Calculations on a Ga2S3 monolayer (α-In2Se3 prototype) (in a form with sixfold metals and the middle anion off-centre, on the polar form's lattice) with DFT (LDA) (remark: not checked against measurements) yield a ΔE_tot w.r.t. the polar polymorph of 127.86 meV per 5-atom cell. With HSE06 on r2SCAN+rVV10 geometries, we obtain for polar orthorhombic HfO2 (space group Pca2_1) with 3.12% of the cations replaced by Si and 3.12% by Ce (zero stress, one Hf30SiCeO64 SQS supercell, coherent switching, oxygen moving across the cation planes, Pbcm pathway) (remark: not checked against measurements) a polarization reversal barrier of 200.6 meV per formula unit. Calculations on the reaction AlH(CH3)2* → AlH(CH3)* + CH3* on Al/Sc-terminated Al3Sc(111) precovered with 2.5 (MeCp) per nm² (supercell area of 2.03 nm²) with harmonic transition-state theory on optB88-vdW//rev-vdW-DF2 (remark: the same calculation in rev-vdW-DF2 missed its lab check on clean surfaces' barriers; the surface itself rearranges; the layer rearranges into a higher form than its reference, and a lower one may exist; may include a further rebuilding of the surface) yield a decadic logarithm of the forward rate coefficient in s⁻¹ at 200 °C of 6.8, a decadic logarithm of the forward rate coefficient in s⁻¹ at 300 °C of 7.8 and a decadic logarithm of the forward rate coefficient in s⁻¹ at 400 °C of 8.5. With HSE06 on r2SCAN geometries, we obtain for a Ga atom (bonded to 5 O; 3.51 Å from the defect) at an O vacancy with one H 3.5 Å away (charge -1; as H on metal; the missing O was bonded to 1 In and 3 Zn; the metals nearest to the vacant site are In at 1.6 Å, In at 1.8 Å, Zn at 2.0 Å, Zn at 3.6 Å and In at 3.9 Å) in amorphous InGaZnO4 cooled from the melt at 270 K/ps (remark: such values missed their lab check; a learned potential made the glass; metals trap two of the electrons, and in HSE06 such forms are almost never as stable as charge +1; includes a lasting rearrangement of the glass) a ⁷¹Ga NMR quadrupolar coupling parameter C_Q of -18.0 MHz.